Calculated properties

Formula & Symmetry & Case & Method & Remark & m$_{e}$* [mₑ] \\
\hline
tetragonal ordered Hf$_{0.5}$Zr$_{0.5}$O$_{2}$ & P$\bar{4}$m2 & - & r²SCAN & - & 0.92 \\
monoclinic ordered Sn$_{0.75}$Si$_{0.25}$O$_{2}$ & C2 & - & r²SCAN & - & 0.30 \\
rhombohedral Ga1 In1 O3 & R$\bar{3}$ & - & GGA-PBEsol & - & 0.18 \\
tetragonal Li2 O6 Pb1 W1 & P4/m & - & GGA-PBE & doubtful: the gap is so narrow that the bands may be inverted & 0.21 \\
rhombohedral Ag1 F2 H1 & R$\bar{3}$m & - & GGA-PBEsol & - & 0.56 \\
Al1 N1 & - & atomically thin sheet & revPBE+D3 & - & 1.76 \\
orthorhombic K1 O6 Sc1 Sn2 & Amm2 & - & r²SCAN & - & 0.26 \\
cubic ordered SrHf$_{0.5}$Ti$_{0.5}$O$_{3}$ & Fm$\bar{3}$m & (001) biaxial strain, ε = +0.8% & GGA-PBE & - & 0.67 \\
cubic Ba2 O6 Sn1 Zr1 & Fm$\bar{3}$m & +3.6% [001]/[110] shear strain & r2SCAN+SOC & doubtful & 0.46 \\
rock-salt NaBr & Fm-3m & -1.2% biaxial strain in the (001) plane & LAK & - & 0.33 \\
monoclinic Hf1 N2 O1 Si1 & Cm & - & mBJ & - & 1.64 \\
rhombohedral Al1 In1 O3 & R$\bar{3}$ & - & GGA-PBEsol & - & 0.27 \\
tetragonal Ge1 Li2 S4 Sr1 & I$\bar{4}$2m & (001) biaxial strain, ε = -1.6% & DFT-LDA & - & 0.39 \\
Mo2SSe3 & P3m1 & +1% biaxial strain in the (0001) plane & rSCAN & - & 0.67 \\
tetragonal B1 Ca3 N3 & P4/mmm & - & GGA-PBEsol & - & 0.36 \\
monoclinic ordered ZnS$_{0.75}$Te$_{0.25}$ & Cm & pressure: 4 GPa & PBE+D3(BJ) & - & 0.17 \\